Formula & Space group & System & Functional & Result \\
\hline
gaseous RuCl2(CO) & - & name: carbonyldichlororuthenium & ωB97M-V//ωB97X-D3(BJ) & Ru 4d component of the MO emptied upon vertical ionization 47 %; Cl 3p component of the MO emptied upon vertical ionization 45 %; O 2p component of the MO emptied upon vertical ionization 5 %; rms radius of the orbital vacated by ionization without geometry relaxation 2.0 Å \\
MgO & Fm-3m & Er on Mg's site, charge +1 & r²SCAN & onsite force constant Φ$_{ii}$ of the erbium atom along any direction 23.6 eV/Å² \\